Calculated properties

GAM gives BaTaO3 in Pm-3m an electronic DOS in a window of about ±0.4 eV centered on the Fermi energy of 0.265 states/eV per atom.
r²SCAN+SOC predicts that monoclinic Ti₃Ta₅C₄ in Cm has an electronic DOS in a window of about ±0.4 eV centered on the Fermi energy of 0.579 states/eV per atom.
HSEsol predicts that monoclinic Al₆InSb₃As₄ in C2/m (at 8 GPa) has an electronic DOS in a window of about ±0.4 eV centered on the Fermi energy of 0.259 states/eV per atom.
HSE12+SOC predicts that orthorhombic In₃Nb₂HfTi₆ in Cmmm (+2.4% biaxial strain parallel to (001), zero out-of-plane strain) has an electronic DOS in a window of about ±0.4 eV centered on the Fermi energy of 0.615 states/eV per atom, an E_strained − E_unstrained of 18.27 meV per atom and a mean in-plane stress (negative in compression) of 6.226 GPa.
DFT (PBEsol) predicts that ZrTi3N2 in Imma (at 4 GPa) has an electronic DOS in a window of about ±0.4 eV centered on the Fermi energy of 0.524 states/eV per atom.
HSE12s gives tetragonal BaTeS₂ in P4mm an electronic DOS in a window of about ±0.4 eV centered on the Fermi energy of 0.084 states/eV per atom and a maximum zone-centre phonon frequency ω_max of the modelled cell of 269.2 1/cm.
DFT (PBEsol) predicts that ZrTiGe in I4/mmm has an electronic DOS in a window of about ±0.4 eV centered on the Fermi energy of 0.915 states/eV per atom and a maximum zone-centre phonon frequency ω_max of the modelled cell of 322.6 1/cm.
WC gives orthorhombic In₂TlMn₃Ti₆ in Cmmm an electronic DOS in a window of about ±0.4 eV centered on the Fermi energy of 0.631 states/eV per atom.
MS-B86bl predicts that orthorhombic NiZr₃O in Cmcm has an electronic DOS in a window of about ±0.4 eV centered on the Fermi energy of 0.692 states/eV per atom.
DFT (PBEsol) predicts that B6Si in R-3m has an electronic DOS in a window of about ±0.4 eV centered on the Fermi energy of 0.145 states/eV per atom.
HSE06 hybrid DFT gives AlB2-type YB₂ in P6/mmm an electronic DOS in a window of about ±0.4 eV centered on the Fermi energy of 0.241 states/eV per atom.
mBEEF predicts that trigonal In₂B₄As₃Sb₃ in P3m1 has an electronic DOS in a window of about ±0.4 eV centered on the Fermi energy of 0.049 states/eV per atom.